Simulation summary

Formula & Space group & Theory & Total magnetic moment per atom [μB/atom] \\
\hline
Ti2NbIn & P42/mmc & r2SCAN+rVV10 & 0.00 \\
BaCO3 & R32 & DFT-r2SCAN & 0.00 \\
Ac1 Nb1 O3 & Imma & DFT-PBEsol & 0.00 \\
In2 Se6 Zn3 & R3 & r2SCAN+rVV10 & 0.00 \\